| compound | symmetry | theory | formation energy [eV per atom] |
|---|---|---|---|
| In4P3N | Cm, no. 8 | DFT (PBEsol) | 0.0 |